According to r²SCAN, Pt4Rh5 (I4/mmm) has a C11 of 446 GPa, a C12 of 172 GPa, a C13 of 217 GPa, a C33 of 405 GPa, a C44 of 147 GPa and a C66 of 97.9 GPa.
At the HSE06 level, AuK2O2Rb (Pnnm) shows a calculated VBM–CBM gap of 3.19 eV.
According to r²SCAN, FeTiV (Cmcm) has a shortest Ti–Fe bond length of 2.53 Å and a shortest V–Fe bond length of 2.55 Å.
According to r²SCAN, Eu4O19Re6 (I23) has a ΔHf of -2.29 eV per atom.
At the r2SCAN+U level, F7Rb3U (Cm) shows a mean net atomic charge of Rb from Bader analysis of 0.91 e, a mean net atomic charge of U from Bader analysis of 2.86 e and a mean net atomic charge of F from Bader analysis of -0.80 e.
According to r²SCAN, CuPt4Zn5 (P4/mmm) has a platinum 5d density of states at the Fermi energy per eV per platinum atom of 0.20, a copper 3d density of states at the Fermi energy per eV per copper atom of 0.067 and a zinc 3d density of states at the Fermi energy per eV per zinc atom of 0.009.
At the r2SCAN+rVV10 level, C7H5Cl2O2Re (P21/m) shows a bulk-to-shear modulus ratio of 2.10, a P-wave velocity VP of 2.62 km s⁻¹, a S-wave velocity VS of 1.42 km s⁻¹, an average sound speed v_avg of 1.58 km s⁻¹, a characteristic Debye temperature Θ of 203 K and a glass limit of κ_lat of 0.56 W/(m K).
According to r²SCAN, ordered HfGa0.5Al2.5 (Pbam) has an energy width ΔE of the hyperbolic window of 0.00 eV and a ⟨ε2^inter⟩ (800–2500 nm) of 30.
At the r²SCAN level, Sn3Y4Zn (Pmm2) shows a volume magnetization μ0M of 0.023 T and a spin polarization at the Fermi level of -2 %.
At the r²SCAN level, ErPdTl (P-62m) shows a ΔHf of -0.73 eV per atom.
At the r2SCAN+rVV10 level, CH5N5O (Fdd2) shows a volume of 8.6 A^3/atom.
According to r²SCAN, Cu8Pd3Y (P3m1) has a CIELAB lightness L* of 82, a CIE a* of 1, a CIELAB b* of 7 and a CIELAB chroma C* of 7.